Computed values

HSE06 gives Cu-site Ni in CuHf4P [#124] (1 in 4) a substitution energy E_sub of -0.5 eV.

SevenNet-l3i5 (machine-learned potential) predicts that Ni substituting for Hf in AlB2-type HfB2 [P6/mmm] (1 in 8) (remark: doubtful) has a substitution energy E_sub of 4.0 eV.

r2SCAN predicts that Te-site P (site 1 of 3) in Hg6SSe2Te3 [#1] (1 in 9) has a substitution energy E_sub of 1.0 eV.

PET-OMAD-S (machine-learned potential) gives Se-site S (site 3 of 4) in TaZr2HfSe8 [#10] (1 in 16) (remark: doubtful: it includes the strain energy of another functional's geometry) a substitution energy E_sub of -0.3 eV.

r2SCAN gives Fe-site Zn in Ni4PtCo2Fe [#47] (1 in 4) (remark: doubtful: it includes the strain energy of another functional's geometry) a substitution energy E_sub of 0.3 eV.

PBEsol gives Hf substituting for In (site 2 of 2) in In2GaAs3 [R3] (1 in 8) a substitution energy E_sub of 0.4 eV.

MACE-MPA-0 (machine-learned potential) gives Si-site As in NiRh4Si2 [#166] (1 in 8) a substitution energy E_sub of 1.0 eV.

HSE06 gives Na-site Pb (next to 4 As, 5 Na and 3 Tl) in TlNa2As [#11] (1 in 24) (remark: doubtful: it includes the strain energy of another functional's geometry) a substitution energy E_sub of 1.2 eV.